Relaxed structures from a DFT study of these cases:
- Al on Ga's site with added H near the interface of amorphous Al2O3 on β-Ga2O3(-201)
- Al on Ga's site near the interface of amorphous Al2O3 on β-Ga2O3(-201)

They can include metastable forms and reference structures, such as a clean host or a free molecule. Learned potentials proposed many of the starting structures, and made any amorphous part.

A periodic cell (Al49Ga59O162, charge -1, net moment 1 μB), relaxed in r2SCAN:
270
Lattice="10.5862 0 0 0.3246 10.5813 0 0 0 25.3893" pbc="T T T"
Al 0.462 9.928 0.033
Ga 5.97 8.679 0.126
Ga 3.681 6.652 0.221
Ga 9.879 2.248 0.35
Ga 7.83 0.144 0.423
Ga 1.694 4.227 0.455
O 3.386 4.848 0.811
O 5.452 6.938 0.776
O 7.611 9.071 1.023
O 0.987 2.659 1.08
O 0.404 5.511 1.063
O 4.765 9.951 1.096
O 9.593 0.466 1.175
O 3.884 1.905 1.236
O 6.209 4.016 1.155
O 8.392 6.13 1.155
O 6.654 1.435 1.256
O 2.61 7.691 1.276
O 10.493 8.492 1.302
O 1.849 10.425 1.311
O 8.813 3.384 1.4
Ga 6.462 5.88 2.021
Ga 4.346 3.757 2.089
Ga 2.083 1.596 2.235
Ga 1.044 7.182 2.249
Ga 8.694 8.021 2.185
Ga 3.215 9.271 2.172
Ga 5.067 0.79 2.429
Ga 7.273 2.896 2.487
Ga 9.389 4.943 2.48
Ga 10.848 10.11 2.635
O 4.944 5.304 3.124
O 7.124 7.357 3.147
O 2.766 3.208 3.152
O 3.316 0.382 3.302
O 5.506 2.525 3.337
O 9.9 6.714 3.253
O 7.673 4.634 3.354
O 2.078 6.02 3.425
O 4.29 8.182 3.413
O 1.496 8.826 3.405
O 9.262 9.445 3.449
O 0.637 1.074 3.492
O 6.464 10.246 3.498
O 8.334 1.761 3.595
O 10.535 3.925 3.567
Ga 3.789 6.489 3.963
Ga 5.991 8.528 4.022
Ga 1.674 4.348 4.091
Ga 7.797 0.098 4.162
Ga 10.015 2.264 4.156
Ga 9.755 6.884 5.132
Ga 3.19 0.54 5.168
Ga 5.364 2.653 5.205
Ga 7.564 4.768 5.209
Ga 1.386 8.951 5.251
O 4.908 0.948 5.707
O 9.275 5.202 5.725
O 0.858 7.27 5.738
O 7.07 3.083 5.754
O 3.069 9.441 5.755
O 6.402 5.958 5.939
O 3.665 6.596 5.871
O 8.608 8.059 5.947
O 5.861 8.708 5.904
O 7.692 0.264 6.002
O 2.103 1.762 6.002
O 9.883 2.393 6.004
O 4.18 3.801 5.982
O 1.53 4.451 5.957
O 10.801 10.174 5.976
Ga 4.845 5.367 6.937
Ga 4.101 8.357 6.949
Ga 0.522 1.144 6.98
Ga 8.104 2.029 7.021
Al 2.671 3.264 6.988
Ga 10.302 4.141 6.989
Ga 1.906 6.223 6.958
Ga 7.051 7.486 6.958
Ga 9.239 9.594 6.987
Ga 6.256 10.484 6.979
O 9.323 0.783 8.006
O 6.536 1.45 8.012
O 0.976 2.921 7.986
O 8.745 3.568 8.022
O 3.088 4.968 7.979
O 0.353 5.66 8.006
O 5.276 7.121 7.977
O 2.535 7.769 7.965
O 7.461 9.231 7.993
O 4.713 9.903 7.988
O 1.54 0.068 8.219
O 3.688 2.231 8.185
O 5.892 4.327 8.211
O 8.085 6.424 8.216
O 10.274 8.527 8.221
Ga 3.236 0.534 8.752
Ga 5.38 2.655 8.779
Ga 7.581 4.758 8.804
Ga 9.78 6.85 8.792
Ga 1.39 8.959 8.773
Ga 0.797 3.05 9.842
Ga 2.979 5.149 9.845
Ga 5.173 7.254 9.84
Ga 9.2 0.913 9.859
Ga 7.351 9.365 9.852
O 0.31 1.367 10.413
O 2.488 3.475 10.43
O 4.668 5.588 10.439
O 6.862 7.687 10.434
O 9.04 9.812 10.426
O 3.123 0.649 10.622
O 8.042 2.114 10.638
O 10.219 4.24 10.63
O 4.008 8.441 10.62
O 1.258 9.095 10.637
O 6.19 10.573 10.615
O 5.289 2.776 10.652
O 7.471 4.896 10.677
O 1.83 6.34 10.661
O 9.667 6.993 10.664
Ga 1.356 0.284 11.623
Ga 6.482 1.531 11.637
Ga 4.642 9.986 11.615
Ga 3.533 2.413 11.665
Ga 8.669 3.659 11.652
Ga 5.698 4.531 11.705
Ga 0.262 5.765 11.677
Ga 7.892 6.633 11.71
Ga 2.458 7.874 11.655
Ga 10.087 8.738 11.664
O 10.71 10.288 12.638
O 4.734 1.175 12.715
O 1.991 1.805 12.655
O 6.929 3.299 12.737
O 4.134 3.956 12.681
O 6.326 6.066 12.716
O 8.532 8.174 12.677
O 2.878 9.615 12.667
O 7.514 0.457 12.846
O 9.71 2.59 12.845
O 9.12 5.417 12.776
O 0.687 7.538 12.785
O 5.677 8.92 12.841
O 1.294 4.688 12.863
O 3.458 6.853 12.955
Ga 9.217 0.905 13.344
Ga 0.824 3.004 13.389
Ga 7.365 9.356 13.409
Ga 2.968 5.154 13.454
Ga 5.16 7.275 13.461
Al 2.791 9.738 14.432
Al 4.667 1.215 14.513
Al 6.884 3.383 14.529
Al 9.139 5.496 14.594
Al 0.562 7.645 14.592
O 4.447 10.159 14.948
O 6.293 1.765 15.006
O 8.54 3.877 15.084
O 0.186 5.979 15.12
O 1.295 0.248 15.152
O 9.085 0.988 15.188
O 0.739 2.923 15.224
O 5.666 4.531 15.214
O 2.164 8.241 15.158
O 2.881 5.054 15.268
O 8.015 6.679 15.321
O 5.333 7.376 15.315
O 7.264 9.495 15.256
O 3.526 2.311 15.359
O 9.989 8.757 15.399
Al 6.432 6.072 15.918
Al 1.858 1.721 16.01
Al 7.309 0.674 16.109
Al 4.063 3.901 16.095
Al 9.641 2.734 16.21
Al 5.563 9.057 16.161
Al 10.502 10.358 16.169
Al 1.358 5.158 16.441
Al 8.461 8.296 16.422
Al 2.341 8.312 16.96
O 5.646 0.129 17.065
O 0.107 1.378 17.127
O 7.975 2.252 17.076
O 10.476 4.179 17.187
O 8.725 10.202 17.233
O 1.508 6.784 17.346
O 6.75 8.083 17.338
O 3.949 9.049 17.26
O 2.644 4.17 17.431
O 6.925 5.25 17.397
O 2.605 1.038 17.549
O 1.039 9.457 17.455
O 5.091 3.512 17.666
O 9.311 7.192 17.704
Al 4.093 0.141 17.915
Al 6.971 3.404 18.09
Al 1.076 0.428 18.287
Al 8.207 5.945 18.361
Al 3.806 4.111 18.723
Al 0.329 7.423 18.687
Al 7.796 0.543 18.809
Al 10.216 4.105 18.919
O 8.462 4.256 18.986
Al 6.627 8.274 19.11
O 6.621 1.914 19.171
O 10.707 5.745 19.556
O 2.102 7.904 19.626
O 4.365 0.44 19.665
O 4.172 5.558 19.658
O 7.481 6.808 19.721
O 4.922 8.338 19.708
O 7.545 9.637 19.701
O 9.146 0.69 19.882
O 0.464 2.873 19.86
O 10.297 8.584 19.921
O 1.168 0.17 19.957
O 3.483 2.936 20.003
Al 3.608 7.173 20.111
Al 5.212 2.062 20.28
Al 1.937 3.066 20.825
Al 4.412 9.71 20.796
Al 10.526 1.273 20.903
Al 1.228 9.1 20.853
Al 9.053 9.607 20.865
O 5.812 3.716 20.97
Al 5.028 5.294 21.34
Al 0.326 5.82 21.306
Al 7.986 6.497 21.395
O 1.664 4.657 21.673
O 9.238 5.236 21.831
O 4.09 6.859 21.795
O 2.915 9.425 21.769
O 8.642 8.034 21.927
O 10.598 10.238 21.917
O 5.391 1.47 21.975
O 1.572 1.819 21.959
O 0.901 7.326 21.999
O 6.407 6.234 22.074
O 5.551 9.311 22.075
O 9.495 2.208 22.232
O 8.143 10.557 22.309
Al 6.16 0.065 22.746
Al 5.606 3.129 22.768
O 4.287 4.403 22.765
Al 5.483 7.64 22.827
Al 8.889 3.732 22.896
Al 9.259 0.644 23.218
Al 2.646 4.752 23.178
O 7.192 3.696 23.489
Al 3.103 9.407 23.562
Al 1.738 1.713 23.684
Al 0.979 7.366 23.736
Al 8.626 8.281 23.681
O 6.916 7.956 23.989
O 3.057 0.527 24.102
O 2.062 3.399 24.154
O 2.195 6.132 24.206
O 9.866 7.031 24.236
O 4.269 8.159 24.18
O 1.524 8.949 24.257
O 0.237 1.019 24.355
O 5.273 2.41 24.409
O 9.755 4.144 24.398
O 9.414 9.721 24.396
O 6.2 10.491 24.497
O 8.261 1.662 24.67
Al 4.493 0.961 25.153
Al 6.822 2.873 25.155
Al 9.586 5.647 25.298

A periodic cell (Al49Ga59O162), relaxed in r2SCAN:
270
Lattice="10.5862 0 0 0.3246 10.5813 0 0 0 25.3893" pbc="T T T"
Al 0.459 9.936 0.033
Ga 5.969 8.682 0.128
Ga 3.677 6.66 0.22
Ga 7.828 0.146 0.426
Ga 9.877 2.258 0.35
Ga 1.69 4.236 0.449
O 3.378 4.857 0.828
O 5.447 6.943 0.791
O 7.604 9.077 1.04
O 0.984 2.672 1.093
O 0.397 5.517 1.078
O 4.762 9.953 1.112
O 9.592 0.47 1.184
O 3.881 1.911 1.245
O 6.206 4.02 1.166
O 8.387 6.135 1.169
O 6.651 1.434 1.274
O 2.61 7.691 1.293
O 10.489 8.492 1.316
O 1.848 10.43 1.322
O 8.817 3.386 1.421
Ga 6.459 5.884 2.026
Ga 4.341 3.761 2.093
Ga 2.08 1.602 2.236
Ga 8.692 8.025 2.19
Ga 3.213 9.276 2.175
Ga 1.04 7.184 2.253
Ga 5.068 0.793 2.429
Ga 7.27 2.898 2.49
Ga 9.387 4.945 2.485
Ga 10.845 10.112 2.636
O 4.941 5.307 3.138
O 2.767 3.209 3.169
O 7.122 7.36 3.162
O 3.315 0.388 3.31
O 5.503 2.529 3.346
O 9.896 6.716 3.265
O 7.67 4.638 3.364
O 2.072 6.024 3.437
O 4.287 8.187 3.426
O 1.491 8.83 3.414
O 0.634 1.076 3.501
O 9.261 9.447 3.461
O 6.459 10.252 3.512
O 8.329 1.766 3.608
O 10.53 3.931 3.581
Ga 3.783 6.494 3.96
Ga 5.988 8.534 4.021
Ga 1.67 4.35 4.091
Ga 7.795 0.101 4.162
Ga 10.013 2.266 4.154
Ga 9.755 6.885 5.138
Ga 3.188 0.542 5.17
Ga 5.362 2.655 5.208
Ga 7.562 4.77 5.213
Ga 1.384 8.955 5.255
O 4.904 0.952 5.712
O 9.271 5.206 5.73
O 0.855 7.274 5.741
O 7.066 3.086 5.758
O 3.067 9.444 5.758
O 6.402 5.959 5.944
O 3.665 6.597 5.87
O 5.861 8.709 5.904
O 7.691 0.264 6.002
O 2.101 1.763 6.003
O 9.883 2.395 6.003
O 4.181 3.805 5.984
O 1.53 4.454 5.957
O 8.608 8.059 5.951
O 10.8 10.176 5.981
Ga 4.844 5.37 6.94
Ga 4.101 8.359 6.946
Ga 0.52 1.147 6.982
Ga 8.103 2.031 7.019
Al 2.67 3.266 6.989
Ga 10.301 4.143 6.987
Ga 1.905 6.225 6.956
Ga 7.05 7.489 6.961
Ga 9.237 9.596 6.989
Ga 6.255 10.487 6.977
O 9.321 0.787 8.004
O 6.534 1.454 8.006
O 0.973 2.925 7.985
O 8.741 3.573 8.016
O 3.087 4.975 7.978
O 0.35 5.664 8
O 5.273 7.125 7.974
O 2.532 7.773 7.958
O 7.459 9.234 7.991
O 4.712 9.906 7.981
O 1.543 0.068 8.211
O 3.69 2.23 8.179
O 5.893 4.326 8.205
O 8.086 6.424 8.21
O 10.276 8.527 8.214
Ga 3.237 0.535 8.749
Ga 5.38 2.656 8.777
Ga 7.579 4.76 8.801
Ga 9.779 6.852 8.788
Ga 1.389 8.962 8.77
Ga 0.796 3.053 9.844
Ga 2.979 5.153 9.847
Ga 5.172 7.258 9.842
Ga 9.199 0.917 9.86
Ga 7.349 9.369 9.854
O 0.312 1.366 10.397
O 2.491 3.476 10.414
O 4.67 5.589 10.424
O 6.864 7.688 10.417
O 9.042 9.813 10.409
O 3.124 0.65 10.613
O 8.039 2.12 10.624
O 5.29 2.778 10.643
O 10.216 4.246 10.617
O 1.827 6.346 10.648
O 4.005 8.447 10.607
O 1.258 9.098 10.627
O 6.187 10.579 10.602
O 7.471 4.898 10.666
O 9.668 6.996 10.654
Ga 1.355 0.288 11.62
Ga 6.482 1.535 11.635
Ga 8.669 3.663 11.65
Ga 4.642 9.991 11.613
Ga 3.533 2.417 11.661
Ga 5.698 4.535 11.701
Ga 0.261 5.77 11.674
Ga 7.891 6.637 11.706
Ga 2.456 7.878 11.653
Ga 10.086 8.742 11.66
O 1.987 1.813 12.638
O 10.707 10.295 12.621
O 4.733 1.178 12.705
O 6.928 3.303 12.727
O 4.131 3.963 12.665
O 6.322 6.074 12.698
O 8.528 8.182 12.66
O 2.877 9.619 12.658
O 7.519 0.456 12.829
O 9.714 2.589 12.826
O 1.298 4.688 12.846
O 9.119 5.421 12.764
O 0.686 7.543 12.775
O 5.681 8.92 12.824
O 3.462 6.853 12.94
Ga 9.218 0.909 13.344
Ga 0.823 3.009 13.387
Ga 7.365 9.361 13.409
Ga 2.967 5.158 13.452
Ga 5.16 7.28 13.459
Al 2.791 9.742 14.428
Al 4.667 1.217 14.51
Al 6.885 3.387 14.526
Al 9.139 5.501 14.589
Al 0.562 7.649 14.591
O 4.45 10.158 14.933
O 6.296 1.765 14.991
O 1.296 0.256 15.14
O 8.544 3.88 15.067
O 0.189 5.981 15.108
O 9.085 0.99 15.181
O 0.739 2.927 15.217
O 5.666 4.536 15.203
O 2.165 8.244 15.15
O 3.526 2.316 15.35
O 2.881 5.057 15.261
O 8.013 6.684 15.309
O 5.334 7.381 15.306
O 7.264 9.499 15.251
O 9.987 8.762 15.392
Al 6.433 6.077 15.915
Al 1.857 1.724 16.007
Al 7.305 0.682 16.11
Al 4.063 3.904 16.093
Al 9.64 2.741 16.208
Al 5.561 9.061 16.16
Al 10.501 10.363 16.168
Al 1.358 5.163 16.441
Al 8.46 8.3 16.422
Al 2.34 8.317 16.957
O 5.643 0.136 17.056
O 0.108 1.383 17.121
O 7.97 2.264 17.06
O 10.476 4.183 17.183
O 8.721 10.208 17.232
O 1.505 6.789 17.341
O 6.747 8.086 17.334
O 3.949 9.055 17.254
O 2.646 4.175 17.425
O 6.929 5.253 17.39
O 1.039 9.465 17.449
O 2.605 1.043 17.545
O 5.092 3.518 17.661
O 9.31 7.196 17.701
Al 4.093 0.147 17.915
Al 6.971 3.406 18.086
Al 1.077 0.434 18.285
Al 8.208 5.945 18.36
Al 3.807 4.113 18.721
Al 0.327 7.423 18.688
Al 7.79 0.539 18.816
Al 10.215 4.105 18.916
O 8.461 4.255 18.983
Al 6.623 8.271 19.109
O 6.62 1.915 19.166
O 10.703 5.746 19.556
O 2.099 7.905 19.627
O 4.366 0.441 19.667
O 4.171 5.558 19.662
O 7.479 6.806 19.72
O 4.92 8.338 19.712
O 7.54 9.633 19.705
O 9.138 0.689 19.891
O 0.461 2.873 19.86
O 10.296 8.585 19.923
O 1.163 0.173 19.955
O 3.484 2.937 20.001
Al 3.605 7.173 20.114
Al 5.213 2.063 20.281
Al 1.937 3.066 20.823
Al 4.409 9.711 20.797
Al 10.523 1.275 20.903
Al 1.227 9.104 20.85
Al 9.051 9.604 20.867
O 5.811 3.716 20.975
Al 5.026 5.295 21.342
Al 0.325 5.819 21.305
Al 7.984 6.495 21.394
O 1.662 4.656 21.674
O 9.238 5.237 21.84
O 4.084 6.859 21.802
O 2.91 9.426 21.772
O 8.64 8.032 21.928
O 10.596 10.24 21.923
O 5.391 1.471 21.981
O 1.57 1.822 21.96
O 0.9 7.322 22.005
O 6.405 6.237 22.077
O 5.539 9.313 22.089
O 9.492 2.209 22.242
O 8.139 10.549 22.323
Al 6.155 0.066 22.752
Al 5.604 3.132 22.768
O 4.287 4.406 22.772
Al 5.48 7.638 22.829
Al 8.888 3.736 22.901
Al 9.258 0.644 23.218
Al 2.645 4.756 23.176
O 7.19 3.701 23.498
Al 3.1 9.407 23.562
Al 1.735 1.716 23.684
Al 0.975 7.367 23.738
Al 8.622 8.288 23.678
O 6.914 7.959 23.998
O 3.052 0.527 24.11
O 2.058 3.403 24.159
O 2.189 6.129 24.222
O 9.862 7.038 24.246
O 4.263 8.153 24.194
O 1.523 8.949 24.268
O 0.235 1.025 24.365
O 5.269 2.415 24.416
O 9.75 4.143 24.416
O 9.41 9.725 24.408
O 6.196 10.494 24.51
O 8.256 1.67 24.687
Al 4.487 0.968 25.154
Al 6.818 2.879 25.154
Al 9.581 5.655 25.304

A periodic cell (Al49Ga59O162), relaxed in HSE06:
270
Lattice="10.5862 0 0 0.3246 10.5813 0 0 0 25.3893" pbc="T T T"
Al 0.46 9.937 0.029
Ga 5.968 8.687 0.116
Ga 3.671 6.662 0.218
Ga 7.832 0.149 0.426
Ga 9.873 2.256 0.353
Ga 1.685 4.237 0.442
O 3.372 4.857 0.819
O 5.444 6.946 0.774
O 7.605 9.08 1.025
O 0.985 2.67 1.079
O 0.396 5.517 1.071
O 4.761 9.955 1.11
O 9.594 0.469 1.177
O 3.883 1.91 1.243
O 6.206 4.017 1.162
O 8.39 6.135 1.17
O 6.65 1.436 1.268
O 2.611 7.69 1.298
O 10.487 8.494 1.319
O 1.845 10.428 1.324
O 8.819 3.385 1.425
Ga 6.451 5.891 2.014
Ga 4.337 3.764 2.084
Ga 2.074 1.604 2.234
Ga 8.688 8.031 2.185
Ga 3.213 9.279 2.168
Ga 1.037 7.189 2.255
Ga 5.064 0.798 2.424
Ga 7.267 2.904 2.484
Ga 9.381 4.948 2.483
Ga 10.843 10.112 2.631
O 4.934 5.317 3.118
O 7.112 7.369 3.144
O 2.76 3.216 3.155
O 3.311 0.393 3.308
O 5.501 2.532 3.344
O 9.892 6.718 3.266
O 7.668 4.639 3.365
O 2.071 6.026 3.438
O 4.284 8.188 3.425
O 1.482 8.833 3.416
O 9.251 9.459 3.448
O 0.622 1.083 3.488
O 6.455 10.256 3.509
O 8.323 1.771 3.608
O 10.527 3.933 3.579
Ga 3.781 6.497 3.956
Ga 5.984 8.54 4.015
Ga 1.666 4.352 4.086
Ga 7.79 0.108 4.16
Ga 10.006 2.271 4.151
Ga 9.762 6.877 5.14
Ga 3.194 0.536 5.171
Ga 5.367 2.649 5.208
Ga 7.567 4.762 5.214
Ga 1.388 8.949 5.256
O 4.907 0.948 5.707
O 9.274 5.2 5.727
O 0.86 7.27 5.739
O 7.068 3.082 5.756
O 3.071 9.439 5.754
O 3.672 6.589 5.867
O 5.867 8.7 5.9
O 7.694 0.257 6.001
O 2.108 1.752 6.011
O 9.887 2.389 6.003
O 4.19 3.795 5.994
O 1.538 4.447 5.953
O 6.412 5.947 5.957
O 8.618 8.049 5.96
O 10.808 10.166 5.993
Ga 4.847 5.365 6.941
Ga 4.104 8.355 6.946
Ga 0.524 1.143 6.982
Ga 8.104 2.027 7.022
Al 2.673 3.262 6.989
Ga 10.303 4.137 6.989
Ga 1.909 6.22 6.957
Ga 7.054 7.485 6.961
Ga 9.24 9.591 6.99
Ga 6.258 10.484 6.978
O 2.529 7.775 7.949
O 9.319 0.786 8.006
O 6.53 1.456 7.998
O 0.973 2.923 7.986
O 8.737 3.574 8.008
O 3.087 4.975 7.981
O 0.347 5.665 7.99
O 5.273 7.124 7.977
O 7.459 9.232 7.992
O 4.709 9.909 7.971
O 1.545 0.064 8.216
O 3.691 2.226 8.185
O 5.895 4.322 8.212
O 8.088 6.421 8.216
O 10.279 8.523 8.22
Ga 3.237 0.533 8.75
Ga 5.379 2.654 8.779
Ga 7.579 4.759 8.803
Ga 9.781 6.85 8.79
Ga 1.39 8.96 8.771
Ga 0.804 3.041 9.848
Ga 5.179 7.247 9.845
Ga 9.206 0.906 9.864
Ga 2.986 5.141 9.853
Ga 7.357 9.357 9.857
O 0.318 1.356 10.395
O 2.497 3.466 10.414
O 4.677 5.579 10.423
O 6.869 7.678 10.417
O 9.048 9.803 10.409
O 3.133 0.636 10.615
O 8.049 2.104 10.638
O 5.298 2.764 10.646
O 10.228 4.229 10.631
O 4.017 8.43 10.624
O 1.268 9.084 10.629
O 6.198 10.563 10.617
O 7.481 4.886 10.669
O 1.84 6.33 10.666
O 9.678 6.984 10.656
Ga 1.36 0.278 11.622
Ga 6.487 1.524 11.641
Ga 4.647 9.98 11.619
Ga 3.539 2.408 11.666
Ga 8.674 3.652 11.654
Ga 5.703 4.526 11.706
Ga 0.266 5.759 11.68
Ga 7.896 6.628 11.71
Ga 2.463 7.868 11.661
Ga 10.091 8.733 11.664
O 1.986 1.808 12.63
O 10.706 10.293 12.613
O 4.736 1.173 12.713
O 6.932 3.297 12.734
O 4.131 3.96 12.658
O 6.323 6.07 12.692
O 8.526 8.179 12.654
O 2.88 9.611 12.663
O 7.523 0.447 12.839
O 9.717 2.579 12.834
O 9.124 5.417 12.769
O 0.687 7.539 12.783
O 5.685 8.913 12.835
O 1.3 4.678 12.857
O 3.467 6.844 12.953
Ga 9.22 0.901 13.348
Ga 0.825 2.999 13.389
Ga 7.368 9.354 13.414
Ga 2.969 5.149 13.456
Ga 5.165 7.272 13.463
Al 2.796 9.732 14.433
Al 4.672 1.208 14.518
Al 6.892 3.378 14.533
Al 9.147 5.493 14.594
Al 0.563 7.644 14.599
O 4.451 10.152 14.938
O 6.3 1.758 14.997
O 1.3 0.241 15.144
O 8.55 3.874 15.07
O 0.194 5.977 15.115
O 9.09 0.979 15.185
O 0.741 2.903 15.216
O 5.674 4.527 15.211
O 2.164 8.239 15.157
O 2.883 5.039 15.263
O 8.023 6.674 15.316
O 5.351 7.372 15.308
O 7.271 9.491 15.255
O 3.531 2.305 15.362
O 9.99 8.757 15.402
Al 6.444 6.067 15.916
Al 1.859 1.707 16.007
Al 7.312 0.675 16.113
Al 4.065 3.896 16.105
Al 9.649 2.731 16.208
Al 5.57 9.053 16.163
Al 10.503 10.357 16.173
Al 1.371 5.162 16.448
Al 8.462 8.296 16.428
Al 2.339 8.317 16.961
O 5.643 0.125 17.056
O 0.112 1.372 17.121
O 7.976 2.261 17.058
O 10.495 4.171 17.182
O 8.721 10.209 17.237
O 1.506 6.79 17.345
O 6.755 8.082 17.339
O 3.951 9.046 17.253
O 2.666 4.19 17.434
O 6.93 5.252 17.392
O 2.605 1.029 17.545
O 1.04 9.46 17.452
O 5.098 3.521 17.67
O 9.311 7.195 17.707
Al 4.094 0.135 17.911
Al 6.978 3.405 18.081
Al 1.078 0.427 18.284
Al 8.207 5.948 18.36
Al 3.819 4.119 18.732
Al 0.329 7.42 18.691
Al 7.79 0.535 18.819
Al 10.218 4.107 18.912
O 8.467 4.258 18.97
Al 6.629 8.27 19.111
O 6.625 1.915 19.163
O 10.7 5.746 19.557
O 2.106 7.906 19.628
O 4.366 0.441 19.661
O 4.173 5.563 19.673
O 7.479 6.804 19.721
O 4.924 8.341 19.711
O 7.546 9.63 19.706
O 9.133 0.685 19.898
O 0.455 2.876 19.861
O 10.304 8.585 19.923
O 1.157 0.177 19.954
O 3.481 2.939 20.002
Al 3.61 7.178 20.121
Al 5.215 2.064 20.277
Al 1.932 3.066 20.82
Al 1.23 9.107 20.842
Al 4.412 9.712 20.793
Al 10.518 1.274 20.905
Al 9.058 9.603 20.866
O 5.804 3.715 20.976
Al 5.025 5.296 21.347
Al 0.319 5.816 21.306
Al 7.983 6.493 21.395
O 1.659 4.655 21.67
O 9.233 5.232 21.838
O 4.091 6.863 21.803
O 2.913 9.427 21.764
O 8.646 8.027 21.921
O 10.597 10.239 21.919
O 5.403 1.47 21.974
O 1.562 1.825 21.957
O 0.9 7.313 22.005
O 6.405 6.239 22.076
O 5.537 9.32 22.084
O 9.486 2.205 22.246
O 8.142 10.533 22.333
Al 6.156 0.065 22.752
Al 5.6 3.13 22.764
O 4.282 4.406 22.77
Al 5.481 7.646 22.823
Al 8.882 3.732 22.906
Al 9.261 0.64 23.217
Al 2.641 4.758 23.17
O 7.184 3.69 23.496
Al 3.101 9.409 23.554
Al 1.728 1.72 23.679
Al 0.973 7.369 23.734
Al 8.623 8.3 23.666
O 6.915 7.971 23.984
O 3.046 0.531 24.103
O 2.048 3.409 24.15
O 2.192 6.132 24.215
O 9.86 7.043 24.243
O 4.264 8.159 24.186
O 1.526 8.948 24.264
O 0.233 1.026 24.362
O 5.265 2.411 24.41
O 9.735 4.15 24.416
O 9.416 9.726 24.406
O 6.186 10.495 24.504
O 8.256 1.67 24.689
Al 4.482 0.967 25.15
Al 6.811 2.87 25.15
Al 9.58 5.661 25.302
